Q: What does RPBE ΔSCF on r2SCAN+rVV10 geometries give for a surface Ir atom (bonded to 9 Ir, and to Co of the adsorbate; level with the adsorbate-free surface's top heavy atom) beside reacted Co(CO)3(NO) (split into C2CoNO3 (on Ir) and CO (on Ir)) on clean Ir(111) surface (areal coverage of 0.98 per square nanometer) (remark: its lab check passed, but had no case like this; other products may be lower)?
A: The E_B(Ir 4f7/2) (E_F = 0, calibrated to one experimental line) is 60.36 eV and the Ir 4f7/2 chemical shift referenced to the substrate's own Ir 4f7/2 line is -0.45 eV.